Compound & Symmetry & System & Method & Remark & Result \\
\hline
monoclinic zirconium(IV) oxide & P2$_1$/c & $\mathrm{Tc_{Zr}}$ center, net spin moment: 2 μB for charge -3, 1 μB for charge -4, metastable defect configuration for charge -3 & DD-r2SCAN + one-dimensional multiphonon theory with HSE06 coupling & one charge is never the lowest (negative U); the carrier changes its orbital on the way; one vibration describes it poorly; from an extrapolated curve; the repulsion is overstated; such values missed their lab check badly, and real capture can be far faster & direct multiphonon capture cross-section at 300 K (electron capture at charge -3) 2.1e-22 cm² \\
rutile TiO2 & P42/mnm & F on O's site, net spin 0 μB at charge +1 and 1 μB at charge 0 & HSE06 + one-dimensional multiphonon theory & depends on the cell's size; from an extrapolated curve; other routes probably dominate; such values missed their lab check badly, and real capture can be far faster & direct multiphonon capture cross-section at 300 K (electron capture at charge +1) 6.1e-17 cm²; direct multiphonon capture cross-section at 150 K (electron capture at charge +1) 1.5e-17 cm²; direct multiphonon capture cross-section at 450 K (electron capture at charge +1) 1.2e-16 cm²; direct multiphonon capture coefficient at 300 K (electron capture at charge +1) 7.6e-10 cm³/s; activation energy of the capture cross-section near 300 K (electron capture at charge +1) 0.05 eV \\
4H-carborundum & P6$_3$mc & $\mathrm{F_{C}}$-$\mathrm{V_{C}}$, both on k sites of C, spin moment 0 μB in charge state +3 and 1 μB in charge state +2, metastable in charge state +3 & HISS + one-dimensional multiphonon theory with HSE06 coupling & from an extrapolated curve; other routes probably dominate; such values missed their lab check badly, and real capture can be far faster & direct multiphonon capture cross-section at 300 K (electron capture at charge +3) 2.7e-23 cm² \\
wurtzite GaN & P63mc & As on N's site next to As on N's site, net spin 1 μB at charge +1 and 0 μB at charge 0 & r2SCAN + one-dimensional multiphonon theory with HSE06 coupling & such values missed their lab check badly, and real capture can be far faster & direct multiphonon capture cross-section at 300 K (hole capture at charge 0) 5.2e-15 cm² \\
ZrSiO4 & I41/amd & vacancy of Zr, net spin 1 μB at charge +1 and 0 μB at charge 0 & HISS + one-dimensional multiphonon theory with HSE06 coupling & from an extrapolated curve; near or past the s-wave limit, so it only shows fast capture; such values missed their lab check badly, and real capture can be far faster & direct multiphonon capture cross-section at 300 K (hole capture at charge 0) 3.5e-14 cm² \\
zinc-blende gallium monoarsenide & F-43m & $\mathrm{Te_{As}}$-$\mathrm{V_{As}}$, overall spin moment 0 μB when the defect charge is +2, 1 μB when it is +1 & DD-r2SCAN + one-dimensional multiphonon theory with HSE06 coupling & one charge is never the lowest (negative U); one vibration describes it poorly; such values missed their lab check badly, and real capture can be far faster & direct multiphonon capture cross-section at 300 K (hole capture at charge +1) 1.7e-15 cm² \\
diamond cubic Si & Fd-3m & Al on Si's site next to B on Si's site, net spin 1 μB at charge -1 and 0 μB at charge -2 & HISS + one-dimensional multiphonon theory with HSE06 coupling & the pair isn't bound at some charges; other routes probably dominate; such values missed their lab check badly, and real capture can be far faster & direct multiphonon capture cross-section at 300 K (electron capture at charge -1) 8e-20 cm² \\
m-hafnium(IV) oxide & - & $\mathrm{Sc_{Hf}}$-$\mathrm{V_{O}}$, 3-fold Hf-coordinated O site, mean distance 2.08 Å, total magnetic moment 0 μB for q = +1 and 1 μB for q = 0, metastable configuration for q = 0 & DD-r2SCAN + one-dimensional multiphonon theory with HSE06 coupling & such values missed their lab check badly, and real capture can be far faster & direct multiphonon capture cross-section at 300 K (electron capture at charge +1) 1.4e-15 cm² \\
wurtzite AlN & P63mc & C on N's site next to a vacancy of Al, net spin 0 μB at charge +2 and 1 μB at charge +1 & HSE06 + one-dimensional multiphonon theory & it has rearranged away from the named sites; the same atoms are lower as another defect; one charge is never the lowest (negative U); an unsure charge correction; other routes probably dominate; such values missed their lab check badly, and real capture can be far faster & direct multiphonon capture cross-section at 300 K (electron capture at charge +2) 1.1e-20 cm²; direct multiphonon capture cross-section at 150 K (electron capture at charge +2) 1.5e-20 cm²; direct multiphonon capture cross-section at 450 K (electron capture at charge +2) 1.6e-20 cm²; direct multiphonon capture coefficient at 300 K (electron capture at charge +2) 2.3e-13 cm³/s; activation energy of the capture cross-section near 300 K (electron capture at charge +2) 0.01 eV \\
α-germanium & - & $\mathrm{B_{Ge}}$-$\mathrm{V_{Ge}}$, overall spin moment 0 μB when the defect charge is -1, 1 μB when it is -2 & HSE06 + one-dimensional multiphonon theory & the spin is unsure; the pair isn't bound at some charges; depends on the cell's size; from an extrapolated curve; other routes probably dominate; such values missed their lab check badly, and real capture can be far faster & direct multiphonon capture cross-section at 300 K (electron capture at charge -1) 1.3e-18 cm²; direct multiphonon capture cross-section at 150 K (electron capture at charge -1) 5.1e-21 cm²; direct multiphonon capture cross-section at 450 K (electron capture at charge -1) 1.2e-17 cm²; direct multiphonon capture coefficient at 300 K (electron capture at charge -1) 3.2e-11 cm³/s; activation energy of the capture cross-section near 300 K (electron capture at charge -1) 0.17 eV \\
indium gallium zinc oxide & P2/m & $\mathrm{Sn_{Ga}}$-$\mathrm{V_{Zn}}$, ordered-cation model, N↑ − N↓ equivalent to 1 μB at q = +2 and 0 μB at q = +1 & HSE06 + one-dimensional multiphonon theory & one charge is never the lowest (negative U); the carrier changes its orbital on the way; from an extrapolated curve; such values missed their lab check badly, and real capture can be far faster & direct multiphonon capture cross-section at 300 K (hole capture at charge +1) 5.1e-19 cm²; direct multiphonon capture cross-section at 150 K (hole capture at charge +1) 4.8e-20 cm²; direct multiphonon capture cross-section at 450 K (hole capture at charge +1) 1.5e-18 cm²; direct multiphonon capture coefficient at 300 K (hole capture at charge +1) 4.2e-12 cm³/s; activation energy of the capture cross-section near 300 K (hole capture at charge +1) 0.07 eV \\
ordered Hf$_{0.5}$Zr$_{0.5}$O$_2$ & Pc & $\mathrm{N_{O}}$ center, O site, CN = 2 Hf + 2 Zr, ⟨d⟩ = 2.19 Å, M = 1 μB (q = 0) and 0 μB (q = -1), metastable geometry for q = 0 & DD-r2SCAN + one-dimensional multiphonon theory with HSE06 coupling & one charge is never the lowest (negative U); the host also self-traps holes; from an extrapolated curve; depends on where the coupling is taken; such values missed their lab check badly, and real capture can be far faster & direct multiphonon capture cross-section at 300 K (hole capture at charge -1) 1.5e-15 cm² \\
antiferrodistortive strontium titanium trioxide & - & $\mathrm{Mo_{Ti}}$ center, overall spin moment 1 μB when the defect charge is +1, 2 μB when it is 0 & r2SCAN + one-dimensional multiphonon theory with HSE06 coupling & the carrier changes its orbital on the way; depends on the cell's size; may include a distortion of the host itself; from an extrapolated curve; other routes probably dominate; such values missed their lab check badly, and real capture can be far faster & direct multiphonon capture cross-section at 300 K (hole capture at charge 0) 6.2e-21 cm² \\
rhombohedral lanthanum aluminium oxide & - & $\mathrm{Fe_{Al}}$ center, overall spin moment 5 μB when the defect charge is 0, 4 μB when it is -1 & HISS + one-dimensional multiphonon theory with HSE06 coupling & from an extrapolated curve; other routes probably dominate; depends on where the coupling is taken; such values missed their lab check badly, and real capture can be far faster & direct multiphonon capture cross-section at 300 K (electron capture at charge 0) 5e-20 cm² \\
wurtzite ZnO & P63mc & Ru on Zn's site, net spin 4 μB at charge +2 and 5 μB at charge +1, in a metastable form at charge +2 & r2SCAN + one-dimensional multiphonon theory with HSE06 coupling & one vibration describes it poorly; from an extrapolated curve; other routes probably dominate; such values missed their lab check badly, and real capture can be far faster & direct multiphonon capture cross-section at 300 K (electron capture at charge +2) 2.4e-17 cm² \\
alpha-quartz germanium(IV) oxide & - & $\mathrm{V_{Ge}}$ center, net spin moment: 1 μB for charge -1, 0 μB for charge -2, metastable defect configuration for charge -1 & DD-r2SCAN + one-dimensional multiphonon theory with HSE06 coupling & one charge is never the lowest (negative U); the carrier changes its orbital on the way; one vibration describes it poorly; such values missed their lab check badly, and real capture can be far faster & direct multiphonon capture cross-section at 300 K (electron capture at charge -1) 3.3e-24 cm² \\
Si2N2O & Cmc21 & vanadium (V, which isn't a vacancy) on Si's site, net spin 0 μB at charge +1 and 1 μB at charge 0 & HSE06 + one-dimensional multiphonon theory & depends on where the coupling is taken; such values missed their lab check badly, and real capture can be far faster & direct multiphonon capture cross-section at 300 K (hole capture at charge 0) 1.1e-19 cm²; direct multiphonon capture cross-section at 150 K (hole capture at charge 0) 1.2e-19 cm²; direct multiphonon capture cross-section at 450 K (hole capture at charge 0) 1.3e-19 cm²; direct multiphonon capture coefficient at 300 K (hole capture at charge 0) 8.6e-13 cm³/s; activation energy of the capture cross-section near 300 K (hole capture at charge 0) 0.00 eV \\
β-gallium sesquioxide & C2/m & $\mathrm{Ca_{Ga}}$-$\mathrm{V_{O}}$, with the Ga site 6-coordinated by O (⟨d⟩ = 2.00 Å) and the O site 3-coordinated by Ga (⟨d⟩ = 1.87 Å), net spin moment 1 μ_B at q = 0, 0 μ_B at q = -1, q = 0 metastable & DD-r2SCAN + one-dimensional multiphonon theory with HSE06 coupling & one charge is never the lowest (negative U); the host also self-traps holes; other routes probably dominate; such values missed their lab check badly, and real capture can be far faster & direct multiphonon capture cross-section at 300 K (hole capture at charge -1) 3.1e-20 cm² \\
alpha-quartz silicon(IV) oxide & P3$_2$21 & $\mathrm{V_{O}}$-$\mathrm{V_{O}}$, net spin moment: 0 μB for charge 0, 1 μB for charge -1, metastable defect configuration for charge 0 & HISS + one-dimensional multiphonon theory with HSE06 coupling & such values missed their lab check badly, and real capture can be far faster & direct multiphonon capture cross-section at 300 K (electron capture at charge 0) 2.1e-14 cm² \\
hexagonal lanthanum sesquioxide & - & $\mathrm{N_{O}}$ center, net spin moment: 0 μB for charge +1, 1 μB for charge 0, metastable defect configuration for charge +1 & HISS + one-dimensional multiphonon theory with HSE06 coupling & one charge is never the lowest (negative U); a lower electronic state was found; the carrier changes its orbital on the way; the host also self-traps holes; from an extrapolated curve; such values missed their lab check badly, and real capture can be far faster & direct multiphonon capture cross-section at 300 K (hole capture at charge 0) 1.4e-15 cm² \\
cubic diindium trioxide & - & $\mathrm{Ir_{In}}$ center, at the In site with 6 O neighbors (average distance 2.18 Å), spin moment 3 μB in the +3 charge state and 2 μB in the +2 charge state & HSE06 + one-dimensional multiphonon theory & from an extrapolated curve; other routes probably dominate; such values missed their lab check badly, and real capture can be far faster & direct multiphonon capture cross-section at 300 K (electron capture at charge +3) 3.7e-23 cm²; direct multiphonon capture cross-section at 150 K (electron capture at charge +3) 4.2e-24 cm²; direct multiphonon capture cross-section at 450 K (electron capture at charge +3) 5.4e-22 cm²; direct multiphonon capture coefficient at 300 K (electron capture at charge +3) 9.3e-16 cm³/s; activation energy of the capture cross-section near 300 K (electron capture at charge +3) 0.14 eV \\
β-trisilicon tetranitride & P6$_3$/m & $\mathrm{B_{Si}}$-$\mathrm{V_{N}}$, at the N site with 3 Si neighbors (average distance 1.73 Å), spin moment 1 μB in the -1 charge state and 0 μB in the -2 charge state & HISS + one-dimensional multiphonon theory with HSE06 coupling & one charge is never the lowest (negative U); the pair isn't bound at some charges; one vibration describes it poorly; such values missed their lab check badly, and real capture can be far faster & direct multiphonon capture cross-section at 300 K (electron capture at charge -1) 2.7e-20 cm² \\
corundum (aluminum(III) oxide) & - & $\mathrm{C_{Al}}$-$\mathrm{V_{O}}$, overall spin moment 1 μB when the defect charge is 0, 2 μB when it is -1 & HISS + one-dimensional multiphonon theory with HSE06 coupling & it has rearranged away from the named sites; one charge is never the lowest (negative U); the same atoms are lower as another defect; the carrier changes its orbital on the way; one vibration describes it poorly; from an extrapolated curve; such values missed their lab check badly, and real capture can be far faster & direct multiphonon capture cross-section at 300 K (electron capture at charge 0) 3e-14 cm² \\
C-type yttrium sesquioxide & - & $\mathrm{Sb_{Y}}$ center, at the Y site with 6 O neighbors (average distance 2.28 Å), spin moment 0 μB in the +2 charge state and 1 μB in the +1 charge state & r2SCAN + one-dimensional multiphonon theory with HSE06 coupling & one charge is never the lowest (negative U); the host also self-traps holes; such values missed their lab check badly, and real capture can be far faster & direct multiphonon capture cross-section at 300 K (hole capture at charge +1) 1.8e-22 cm² \\
B1 magnesium monoxide & - & $\mathrm{Co_{Mg}}$ center, overall spin moment 3 μB when the defect charge is 0, 2 μB when it is -1 & HISS + one-dimensional multiphonon theory with HSE06 coupling & other routes probably dominate; such values missed their lab check badly, and real capture can be far faster & direct multiphonon capture cross-section at 300 K (electron capture at charge 0) 1.4e-20 cm² \\